[r²SCAN+rVV10] bare Cu(111), reaction Hf(NMe2)4 → C8H23HfN4* + H* (by C-H scission; Hf(NMe2)4 = tetrakis(dimethylamido)hafnium) at a full inhibitor layer of HCOOH (bound by HCOOH → CHO2* + ½ H2; 6.7 per nm²), 1.48 nm² cell (remark: not checked against measurements; the inhibitors move aside, over an unknown barrier): E(adsorbed products) − E(separated reactants) = -1.21 eV
[r²SCAN + T-matrix and Boltzmann transport] GaAs, point defect C_{Ga}, defect charge -1, concentration 1e20 cm⁻³, carrier-phonon scattering not included (remark: this method missed its lab check on dopants that give free carriers; the defect's scattering is probably a little low): LTC at 300 K with the defect modelled solely by changes in interatomic force constants = 23.3 W m⁻¹ K⁻¹